First-principles data

formula & symmetry & functional & calculated energy band gap [eV] \\
\hline
copper manganese oxide CuMn₃O₄ & C2/m & r2SCAN+U & 0.72 \\